Simulation summary

[HSE06] MnIr3 (space group Pm-3m), (111) facet, 6.5 Å thin film (remark: doubtful: it includes the strain energy of another functional's geometry): surface formation energy = 2.08 J m⁻²
[MACE-MPA-0 (machine-learned potential)] PtNi2Cu3 (space group R-3m), (0001) facet, 12.5 Å thin film: surface formation energy = 1.19 J m⁻²
[r²SCAN] NbGe (space group P213), (001) facet, 10.2 Å thin film: calculated band gap = 0.00 eV
[MGGAC] SrPdAs (space group P63/mmc), Co atom occupying a Pd lattice site (Co_Pd), 1/8 substitution (remark: doubtful): D(E) averaged from about 0.4 eV below to about 0.4 eV above E_F = 0.310 states/eV per atom
[rev-vdW-DF2] Sr2PbGe2 (space group Cmmm), (100) surface, 4.0 Å film: calculated band gap = 0.00 eV
[HSE06] Co3Si (space group Cmcm), (010) surface, 3.7 Å film: calculated band gap = 0.00 eV; vs measured: bulk Co3Si (phase not stated): band gap 0 eV (metallic, no gap)
[PBEsol] RhAsS (space group Pca21), (010) facet, 17.3 Å thin film: ionization energy = 4.89 eV
[r²SCAN] Na2AlGaP2H2 (space group Cm): V/N = 17.1 Å3/atom
[PBEsol] Cr3N (space group P6322): V/N = 9.9 Å3/atom
[LDA] Hf5Sn3 (space group P63/mcm), neutral Sn interstitial (Sn_i), Hf-rich environment, 32 atoms per supercell (remark: doubtful: it includes the strain energy of another functional's geometry): formation enthalpy = -0.09 eV
[r2SCAN+rVV10] Cs2NiPo2 (space group Immm) (remark: doubtful): hole effective mass m_h* harmonically averaged over directions = 2.060 m₀
[HSE06] ordered Sn0.1875Si0.8125 (space group Cm), neutral Li interstitial (Li_i), Si-rich environment, 32 atoms per supercell (remark: doubtful: it includes the strain energy of another functional's geometry): formation enthalpy = 0.40 eV
[HSE12] TlTaSe3 (space group Pnma), (010) facet, 5.4 Å thin film: CBM depth below vacuum = 4.54 eV
[r2SCAN-L] InGa4As3Sb2 (space group R3m): D(E) averaged from about 0.2 eV below to about 0.2 eV above E_F = 0.024 states/eV per atom
[r2SCAN+D3(BJ)] ZrP2O6F2 (space group P-3m1), 2D slab, 1L: formation enthalpy = -2.93 eV atom⁻¹
[MS1] Ta4CS5 (space group C2/m), (100) surface, 7.3 Å film (remark: doubtful): work function φ = 4.12 eV
[r2SCAN+rVV10] YScCu2O4 (space group P-3m1), (11-20) facet, 5.0 Å thin film: CBM depth below vacuum = 1.83 eV
[PBEsol] IrRh8 (space group I4/mmm), (001) facet, 3.8 Å thin film: surface formation energy = 2.91 J m⁻²
[PBEsol] ScTlGeCl6 (space group P312): V/N = 29.2 Å3/atom
[HSE06] EuMoO4Cl (space group C2/m), neutral O vacancy (V_O) (site 3 of 3), cell size N_atoms = 28: calculated HOMO-LUMO energy gap ΔE_HL = 0.143 eV, net magnetic moment of the simulation cell (spin only) = 26 Bohr magnetons, maximum site-projected spin moment = 6.458 Bohr magnetons
[r2SCAN+D3(BJ)] Ga3AlN3P (space group Pm), Si atom occupying a N lattice site (Si_N) (site 1 of 3), 1/12 substitution: net magnetic moment of the simulation cell (spin only) = 1 Bohr magnetons, maximum site-projected spin moment = 0.212 Bohr magnetons
[PBEsol] Zr4GaSb (space group P4/mcc), neutral H interstitial, 24-atom cell, from the pure elements: formation enthalpy = -0.86 eV
[PBEsol] Fe2GaAl (space group Fm-3m), neutral Al vacancy, 32-atom cell, from the pure elements: formation enthalpy = 2.40 eV
[r²SCAN] NpAs2 (space group P4/nmm): D(E) averaged from about 0.4 eV below to about 0.4 eV above E_F = 0.678 states/eV per atom, electron spin polarization in an energy window around E_F = 47.41 %, maximum site-projected spin moment = 3.084 Bohr magnetons; vs measured: ordered moment 1.45 μB (single crystal, for Np, ferromagnetic phase below 18 K, moments along c, neutron diffraction)
[PBEsol] NiMoO4 (space group Cmcm): formation enthalpy = -1.55 eV atom⁻¹; vs measured: NiMoO4 (C2/m): formation enthalpy -251.3 kcal/mol (298 K)
[HSE06] YTl2InBr6 (space group R3), Hg atom occupying an In lattice site (Hg_In), 1/4 substitution (remark: doubtful: it includes the strain energy of another functional's geometry): ΔE_sub = 1.63 eV
[r²SCAN] SC16 GaAs (space group Pa-3), vanadium atom occupying a Ga lattice site, 1/16 substitution: net magnetic moment of the simulation cell (spin only) = 2 Bohr magnetons, maximum site-projected spin moment = 2.028 Bohr magnetons
[r²SCAN] LiNbO2 (space group P63/mmc), Ca substituting for Li, 1 in 8: unit-cell edge length a = 2.919 Å, unit-cell edge length c = 10.70 Å, mean distance between the dopant and its 6 nearest neighbours = 2.227 Å, lattice volume change on a per-atom basis = 3.949 %
[HSE06] CaAs2 (space group Pnma), (010) surface, 7.6 Å film: CBM depth below vacuum = 2.84 eV
[PBEsol] Fe3Co2Pt4Ni (space group Pmm2), (110) facet, 6.4 Å thin film: D(E) averaged from about 0.2 eV below to about 0.2 eV above E_F = 1.024 states/eV per atom, electron spin polarization in an energy window around E_F = -57.94 %, maximum site-projected spin moment = 3.054 Bohr magnetons
[WC] Nb3B2 (space group P4/mbm): D(E) averaged from about 0.4 eV below to about 0.4 eV above E_F = 0.330 states/eV per atom
[PBEsol] Ca3AgGa3Sn2 (space group P-62m), (10-10) facet, 18.8 Å thin film: surface formation energy = 0.85 J m⁻²